First-principles data

Calculations on calcite-type ScBO3 (space group R-3c) with the Wannier-Mott model (on r2SCAN's masses and permittivity) yield a Wannier-Mott exciton binding energy of 0.828 eV and an effective Bohr radius of the Mott-Wannier exciton of 2.4 Å.